Calculated properties

Calculations on MnCuInAl [P4mm] with SevenNet-0 (machine-learned potential) yield a lowest zone-center optical phonon frequency (negative if imaginary) of 79.88 cm^-1.